Simulation summary

Q: What does HSE06 on r2SCAN geometries give for an O atom (bonded to 1 In and 3 Zn; 3.74 Å from the defect) at interstitial H (charge -1; as a hydroxyl; nearest metals Zn at 2.5 Å, Zn at 2.5 Å, In at 2.5 Å, Zn at 2.6 Å and Zn at 2.8 Å) in amorphous ternary oxide containing indium and zinc in a mole ratio of 1 to 2 (remark: such values missed their lab check; a learned potential made the glass; metals trap two of the electrons, and in HSE06 such forms are almost never as stable as charge +1)?
A: The ¹⁷O C_Q is 2.11 MHz.

Task: estimate the r2SCAN+rVV10 result for Si(OEt)4 adsorbed on hydroxylated monoclinic HfO2(-111), with 2.3 terminal OH and 2.3 bridging OH per nm² (intact molecule, surface coverage 0.76 nm^-2).
Answer: adsorbate net charge from Bader analysis 0.14 e and vacuum level shift upon adsorption -0.60 eV

Q: What does r2SCAN give for an O vacancy near the interface of amorphous HfO2 on amorphous InGaZn4O7 (2.0 Å into the amorphous InGaZn4O7 from interface 2, at a site bonded to 1 Ga + 1 In + 2 Zn) (remark: one site in one model; one charge is only metastable; the glass itself may hold the carrier; the defect moves or rebonds away from this site; includes a wider rearrangement of the stack; a lower structure may be missing; the same calculation in HSE06 missed its lab check)?
A: The E(+2/0) − EV, with EV of amorphous InGaZn₄O₇ is 1.80 eV.

Q: What does r2SCAN + Kubo-Greenwood on PBEsol geometries give for atomic site-swapping disorder in cubic OsSi (space group Pm3̄m, no. 221) (LRO parameter 0.75, ordered = 1, random = 0, no phonons, orientation-averaged) (remark: not checked against measurements; the true value may be far higher, owing to localization; run without spin, though such a defect may be magnetic; spin-orbit coupling, which is left out, would probably raise it; the lattice partly rebuilt itself on relaxing)?
A: The ρ0 is 336 μΩ·cm.

Q: What does ωB97M-V//ωB97X-D3(BJ) give for the gas-phase ion-pair formation e⁻ + GeH2(PMe3) → GeH2⁻ + PMe3⁺ + e⁻ (remark: not checked against measurements)?
A: The thermochemical reaction threshold ΔE(0 K) is 8.15 eV.

Task: estimate the PBEsol ΔSCF on r2SCAN+rVV10 geometries result for an O atom (in CO; bonded to C) of reacted CoCp(CO)2 (split into C6H5CoO (on W) and CO (on W)) on bare (110)-oriented tungsten surface (surface concentration Γ = 0.88 nm⁻²) (remark: not checked against measurements; other products may be lower).
Answer: core-level O 1s binding-energy shift (relative to O bonded to C in gaseous CoCp(CO)2, after adding the adsorbate-free surface's work function) -2.97 eV

Task: estimate the rev-vdW-DF2//r2SCAN+rVV10 result for the etch step *NbOF + *F → NbOF2(g) (the Nb is an adatom, and takes F from the terrace) on Nb(110) with 0.8 F/nm² on the terrace (1.23 nm² supercell) (remark: not checked against measurements).
Answer: reaction energy excluding product desorption 0.52 eV

Task: estimate the r2SCAN result for the V_Al–S complex in cubic AlRu (space group Pm3̄m, no. 221) (S with 8 Ru and 6 Al neighbors, incl. vacancy formation, μ_S from H₂S with H₂ released, μ_Al from pure Al) (remark: not checked against measurements).
Answer: heat of solution without zero-point correction 1.65 eV and ZPE-corrected solution energy 1.55 eV

Q: What does RPBE//r2SCAN+rVV10 give for the removal of one surface atom as GeI(g) on Si₀.₅Ge₀.₅(100)-(2×1), one H per dimer atom, with 1.6 H per nm² then replaced by I (1.23 nm² supercell) (remark: not checked against measurements; an upper bound; one random arrangement of the alloy)?
A: The minimum removal energy over the sites sampled, any ligands coming from the surface is 4.02 eV.

Task: estimate the ωB97M-V/SMD//B3LYP-D4 result for the aqueous cleavage of the Si-O bond of Si(OH)3-OSiH3 (a cluster model of SiO2) by F⁻ (6 further explicit waters, etchant at 1 mol/L, associative path) (remark: this method missed its lab check).
Answer: gas-phase ΔEel part of the activation Gibbs energy at 25 °C -76.0 kJ mol⁻¹, implicit-solvent correction to the activation free energy at 25 °C 57.4 kJ mol⁻¹, ZPE part of the Gibbs barrier (25 °C) 15.0 kJ mol⁻¹, thermal enthalpy contribution to ΔG‡ at 25 °C -4.6 kJ mol⁻¹ and entropic contribution (−TΔS‡) to the Gibbs free energy of activation at 25 °C 65.1 kJ mol⁻¹

Task: estimate the HSE06 on r2SCAN geometries result for 1/6[112̄](111) slip in cubic InP (space group F4̄3m, no. 216) (glide set, n = 2×10²⁰ cm⁻³) (remark: not checked against measurements).
Answer: unstable stacking energy, atoms relaxed only perpendicular to the fault plane 1110 mJ/m² and GSFE at full slip (normal relaxation only) 19.9 mJ/m²

Q: What does LC-ωPBE-D3(BJ)/SMD//B3LYP-D4 give for the aqueous cleavage of the Si-O bond of Si(OSiH3)3-OH (a cluster model of SiO2) by H2F3⁻ (3 further explicit waters, etchant at 1 mol/L, associative path) (remark: this method missed its lab check; the change with temperature is unreliable)?
A: The common logarithm of the transition-state theory (TST) rate per bond per second in 1 molar etchant at 80 °C is 2.7.

Q: What does HSE06-D3(BJ)//r2SCAN+rVV10 with a ωB97M-V cluster correction give for the reaction SnCl4(g) + H* → SnCl3* + HCl(g) (exchange with a surface group; the two bonds swap partners) at a surface Si atom at a step's edge on H-covered Si(001)-2×1 with unrebonded SB steps (4.73 nm² supercell) (remark: not checked against measurements)?
A: The activation energy from the adsorbed state is 2.00 eV, the saddle-point energy relative to the separated reactants is 1.51 eV, the reverse barrier from the adsorbed products is 1.90 eV and the overall kinetic barrier for reaction and desorption (largest cumulative climb between any state and a later one) is 2.00 eV.

Q: What does r2SCAN ΔSCF on r2SCAN+rVV10 geometries give for a C atom (in a molecule with no bond to the surface; bonded to 2 C and F; one of 2 alike) of intact adsorbed hexafluorobutadiene on OH-terminated amorphous SiO₂ (4.1 OH nm⁻²) (surface concentration Γ = 0.69 nm⁻²) (remark: its lab check passed, but had no case like this; one small patch, and a learned potential made the glass; the surface is metastable, as it has a lower form)?
A: The C 1s binding energy (referenced to the vacuum level of the adsorbate-free surface, calibrated to one measured line) is 293.40 eV.

Q: What does RPBE//r2SCAN+rVV10 give for the reaction Hf* + 4 F* + 4 CH4(g) → Hf vacancy + Hf(CH3)4(g) + 4 HF(g) at a top Hf atom (originally bonded to 6 F) on HfF₄(100) surface (1.52 nm² supercell) (remark: r2SCAN+rVV10 missed its lab check on which materials etch)?
A: The energy change of the overall reaction per etched atom is 10.36 eV.

Q: What does HSE06 give for the point defect Rhᵢ in 4H-SiC (space group P6₃mc, no. 186) (spin-polarized, total moment 1 μB at charge state 0 and 0 μB at charge state -1)?
A: The acceptor ionization energy (0/-) is 1.65 eV and the (0/-) CTL below the CBM is 1.49 eV.

Q: What does PBEsol give for Ruddlesden-Popper-type Sr₂TiO₄ with tin substituting for 2 of the titanium atoms in 4 formula units (energetically most favorable arrangement found, stress-free cell (P21/c)) (remark: not checked against measurements)?
A: The wavenumber of the lowest-lying optic mode at the Brillouin-zone centre (28-atom cell, no LO–TO splitting) is 65 1/cm and the max. optical phonon freq. at Γ (28-atom cell, no NAC) is 784 1/cm.

Task: estimate the r2SCAN result for wurtzite Al₀.₇₅Sc₀.₂₅N in which Mg replaces 4.17% of the cations and O replaces 4.17% of the anions (stress-free, one Al₃₄Sc₁₂Mg₂N₄₆O₂ SQS, homogeneous ferroelectric reversal along the path through the layered-hexagonal nonpolar reference) (remark: the same calculation in r2SCAN+rVV10 missed its lab check; real films switch at far lower fields).
Answer: forward intrinsic coercive field (maximum-slope estimate from the switching path) 17.6 MV/cm and intrinsic coercive field from the maximum slope of the switching path, backward 16.9 MV/cm

Q: What does r2SCAN+rVV10 give for initially bare Ni(110), after adsorbing 5.9 H per nm² (0.68 nm² cell) (remark: from a provisional projection; its electronic state is in doubt)?
A: The pre-modification mean ICOHP of the Ni-Ni back bonds that survive, at surface Ni that becomes bonded to 1 added H is -1.05 eV and the ⟨ICOHP⟩ of intact Ni–Ni backbonds, after modification, surface Ni with 1 added H is -0.98 eV.

Q: What does ωB97X-D3(BJ) give for the prereactive complex in the gas-phase abstraction reaction of H atoms with MoOF₄ forming MoOF₃ and HF (multiplicity = 2)?
A: The ΔS with respect to the free reactants at 298 K and 1 bar is -40.8 J/(mol K), the Hirshfeld partial charge summed over the first reactant's atoms is 0.00 e and the Nα − Nβ on the first reactant fragment is 0.01.

Q: What does r2SCAN on HSE06 geometries give for a vacancy of N next to interstitial H in beta-Si3N4 (space group P63/m) (charge +1, spin 1/2, on the N site with 3 Si at a mean 1.73 Å, about Cs symmetry) (remark: this charge is never the stable one)?
A: The total net spin on hydrogen atoms is 0.21 electrons, the total net spin on nitrogen atoms is 0.29 electrons and the total net spin on silicon atoms is 0.50 electrons.

Q: What does r2SCAN on r2SCAN+rVV10 geometries give for a C atom (bonded to H and 2 C, and to 2 Mo of the surface; one of 2 alike) of intact adsorbed Mo(C6H6)2 on bare (110)-oriented molybdenum surface (surface concentration Γ = 0.89 nm⁻²) (remark: partly dissociated, with a bond stretched by over 18%; at best metastable, as a reacted form is lower)?
A: The Bader effective charge of carbon in the ground state is -0.35 e, the atoms-in-molecules (AIM) charge on C with the core vacancy present and its charge counted is -1.23 e, the change in adsorbate Bader electron population from the ground state to the core-hole state (overestimates electron transfer) is 0.85 and the highest minus lowest initial-state C 1s core-level shift (CLS) among like atoms is 0.11 eV.

Task: estimate the rev-vdW-DF2 result for the atomic P adsorbate on the RhAl (110) facet terminated by both Al and Rh (1.3 P/nm², most stable site).
Answer: height of the phosphorus atom over the uppermost atoms of the pristine surface 1.51 Å, shortest d(P–Al) 2.32 Å, shortest d(P–Rh) 2.62 Å and atoms-in-molecules (AIM) charge of phosphorus -0.99 e

Q: What does harmonic transition-state theory on r2SCAN+rVV10//rev-vdW-DF2 give for *CH₃CHO → *CH₃CO + *H over Rh(111) (remark: the same calculation in rev-vdW-DF2 missed its lab check on barriers; the saddle is mainly another motion than the bond's breaking; the slab's lower magnetic state isn't used)?
A: The log10 k_fwd (s⁻¹) at 200 °C is 11.3, the log10 k_fwd (s⁻¹) at 300 °C is 11.7, the log10 k_fwd (s⁻¹) at 400 °C is 12.0, the log₁₀(k_−1/s⁻¹), reverse step, per site with θ = 1 for each reacting adsorbate, T = 300 °C is 3.7 and the reactive sticking coefficient at 300 °C (log10) is 0.0.

Task: estimate the HSE06 on r2SCAN geometries result for an H atom (neighbours Zn at 1.61 Å (which has 3 O), Zn at 1.92 Å (4 O); nearest O at 2.67 and 2.70 Å) at interstitial H (charge -1; as H on metal; nearest metals Zn at 1.6 Å, Zn at 1.9 Å, In at 2.7 Å, Zn at 2.9 Å and Zn at 2.9 Å) in amorphous ternary oxide containing indium and zinc in a mole ratio of 1 to 3 (remark: such values missed their lab check, which had only other elements; a learned potential made the glass; usually not the lowest form at this charge; includes a lasting rearrangement of the glass).
Answer: nuclear quadrupole coupling constant C_Q of ²H 0.051 MHz and electric field gradient asymmetry parameter 0.47

Task: estimate the ωB97M-V//ωB97X-D3(BJ) result for gaseous PbOF (name: fluorooxolead).
Answer: O(2p) character of the hole left by vertical ionisation 61 %, Pb(6s) character of the hole left by vertical ionisation 14 %, Pb(6p) character of the hole left by vertical ionisation 14 %, F(2p) character of the hole left by vertical ionisation 7 % and hole-orbital RMS radius (vertical ionisation) 1.8 Å

Q: What does r2SCAN+rVV10 with PBEsol's Born charges and ε∞ give for rutile-type TiO₂ ((110) film at -1% biaxial strain, space group Imma, the ideal rutile cell's axes a ≤ b, single domain at 0 K and fixed strain) (remark: this method missed its lab check; undoped rutile TiO2 comes out much too soft)?
A: The effective dielectric constant perpendicular to the film plane over a ±1 MV/cm field range is 240, the through-thickness polarization induced by a 1 MV/cm field is 21.14 μC/cm² and the capacitive energy density at 1 MV/cm (E ⊥ film plane) is 8.75 J/cm³.

Task: estimate the r2SCAN on r2SCAN+rVV10 geometries result for reacted MeOH (split into CH3O (on Ga) and H (on N)) on clean GaN(101̄0) (surface concentration Γ = 1.01 nm⁻²) (remark: other products may be lower).
Answer: adsorbate-induced VL shift vs. the surface before adsorption 0.15 eV

Task: estimate the HISS result for an undercoordinated Si atom with two Si neighbours and one O neighbour near the interface of a La-doped HfO₂/SiO₂ stack on Si(001) (at a depth of 0.5 Å in Si, measured from interface 1 between its upper (001) face and SiO₂) (remark: one site in one model; the same calculation in HSE06 failed its lab check).
Answer: +1/0 trap level above the silicon valence band edge 0.33 eV

Q: What does rev-vdW-DF2 give for SiH₃I on the Si-terminated (111) surface of NiSi₂?
A: The d_Si–H of the adsorbed species is 1.49 Å and the d_Si–I of the adsorbed species is 2.47 Å.

Task: estimate the rev-vdW-DF2//r2SCAN+rVV10 result for N2 adsorbed on bare α-Al2O3(0001) (coverage 0.73 per nm², intact).
Answer: adsorption energy E_ads (negative = exothermic) -0.42 eV

Q: What does r2SCAN with semicore states give for a Zn atom (bonded to 4 O at 1.96 to 2.05 Å) (the lower in coupling of 2 such) in non-crystalline In–Ga–Zn oxide with [In]:[Ga]:[Zn] = 1:1:4 (sample 4, generated by quenching, no defect introduced) (remark: such values missed their lab check; a learned potential made the glass)?
A: The ⁶⁷Zn quadrupolar coupling constant C_Q is 18.9 MHz.